Computed values

With PBEsol, we obtain for palladium germanide (Pd₅Ge) in C2/m (remark: without LO-TO splitting) a highest zone-center phonon of 245 cm⁻¹.